Simulation summary

Crystal; Symmetry; Case; Functional; Result
rhombohedral Ti3TlNi4O12; R-3, #148; -; PBE+U; largest spin moment on one atom 1.770 μB
rhombohedral InGaAl2O6; R3, #146; biaxially strained by -1.2% in the (0001) plane; PBE+D3(BJ); volume 9.7 Å³ per atom